{"formula": "Ga2 Hf6 Pd1(10-10) surface", "sg": "P-62m", "case": "13.5 Å thick film", "xc": "r2SCAN+SOC", "density of states within about 0.2 eV of the Fermi level [states/eV per atom]": 0.963}
{"formula": "C54 titanium disilicide(110) surface", "case": "6.2 Å thick film", "xc": "LDA", "density of states within about 0.2 eV of the Fermi level [states/eV per atom]": 0.503}
{"formula": "pyrite-type lithium superoxide(001) surface", "case": "7.2 Å thick film", "xc": "HISS", "density of states within about 0.2 eV of the Fermi level [states/eV per atom]": 0.590}
{"formula": "B2 C1 Ce1 Rh2(100) surface", "sg": "I4/mmm", "case": "7.6 Å thick film", "xc": "BEEF-vdW", "remark": "doubtful: the average over energy may be far from the value at the Fermi level itself, and can even change the other way", "density of states within about 0.2 eV of the Fermi level [states/eV per atom]": 1.824}
{"formula": "Co5 Mo1(10-10) surface", "sg": "P-62m", "case": "15.1 Å thick film", "xc": "r2SCAN+rVV10", "remark": "doubtful", "density of states within about 0.2 eV of the Fermi level [states/eV per atom]": 1.016, "spin polarisation near the Fermi level [%]": -33.72, "largest spin moment on one atom [μB]": 1.894}
{"formula": "Ag1 Sb3", "sg": "R-3m", "xc": "GGA-PBEsol", "density of states within about 0.2 eV of the Fermi level [states/eV per atom]": 0.491, "mean Fermi velocity [10⁵ m/s]": 10.31}
{"formula": "Mo2 Re1 S5 Te1", "sg": "Cm", "case": "two-dimensional (2D) nanosheet, 2-layer-thick film", "xc": "MS-PBEl", "density of states within about 0.2 eV of the Fermi level [states/eV per atom]": 0.410}
{"formula": "V8Ir", "sg": "I4/mmm", "case": "(100) surface, 13.3 Å film", "xc": "r2SCAN+SOC", "density of states within about 0.2 eV of the Fermi level [states/eV per atom]": 1.091}
{"formula": "ordered Ta0.75Nb0.25N(100) surface", "sg": "Imm2", "case": "4.4 Å thick film", "xc": "r²SCAN", "density of states within about 0.2 eV of the Fermi level [states/eV per atom]": 0.869}
{"formula": "SrAu4ZnIn", "case": "(100) film, about 7 Å thick, with Pt for the outermost Au", "xc": "GGA-PBEsol", "density of states within about 0.2 eV of the Fermi level [states/eV per atom]": 0.481}
{"formula": "Cu2 Ge1 Pd6(10-10) surface", "sg": "P-62m", "case": "18.8 Å thick film", "xc": "r²SCAN", "density of states within about 0.2 eV of the Fermi level [states/eV per atom]": 0.431}
{"formula": "Al5 Co2 Ir2 Ni1(110) surface", "sg": "P2/m", "case": "7.9 Å thick film", "xc": "r²SCAN", "density of states within about 0.2 eV of the Fermi level [states/eV per atom]": 0.575}
{"formula": "Co1 Ge4 Pt2(110) surface", "sg": "C2/m", "case": "9.5 Å thick film", "xc": "r²SCAN", "density of states within about 0.2 eV of the Fermi level [states/eV per atom]": 0.384}
{"formula": "Rh2CoAl3", "sg": "P4/mmm", "xc": "LDA", "density of states within about 0.2 eV of the Fermi level [states/eV per atom]": 0.336, "largest spin moment on one atom [μB]": 0.000}
{"formula": "Ga1 Ni2 Ti2(101) surface", "sg": "P4/mbm", "case": "9.6 Å thick film", "xc": "GGA-PBEsol", "density of states within about 0.2 eV of the Fermi level [states/eV per atom]": 0.786}
{"formula": "TaMoB", "case": "(001) film, about 8 Å thick (on the ordered crystal's own axes), with Ni for the outermost Mo", "xc": "GGA-PBEsol", "density of states within about 0.2 eV of the Fermi level [states/eV per atom]": 0.851}